With PBE0-D3(BJ), we obtain for gaseous Cr(tfac)3 (tfac: trifluoroacetylacetonato) a d(Cr-O), centre to ligand of 1.970 Å, an intrinsic atomic orbital charge on the central Cr of 1.52 e and a Bader charge of the central Cr atom of 1.97 e.